Computed values

[r2SCAN] La2ZrO5 (Pnma): shear modulus = 53 GPa, Young's modulus = 139 GPa